Calculations on the Ba 3d5/2 core level of tetragonal BaO2 (I4/mmm) with hybrid DFT (HSE06) yield a core-electron binding energy (CEBE) measured from the VB top of 774.14 eV.
With DFT (r2SCAN), we obtain for the Si 2p core level of Zn₂SiO₅ (Imm2, No. 44) (reference: silicon, in space group 227) a core-electron binding energy (CEBE) measured from the VB top of 100.52 eV, a core-level shift of 1.73 eV, an initial-state CLS of -0.60 eV and a final-state relaxation component of ΔBE of 2.33 eV.
With hybrid DFT (HSE06), we obtain for the Te 3d5/2 core level of gallium(III) telluride (Cc, No. 9) a core-electron binding energy (CEBE) measured from the VB top of 569.49 eV.
Calculations on the N 1s core level of wurtzite gallium nitride (P6₃mc, No. 186) with hybrid DFT (HSE06) yield a core-electron binding energy (CEBE) measured from the VB top of 394.70 eV.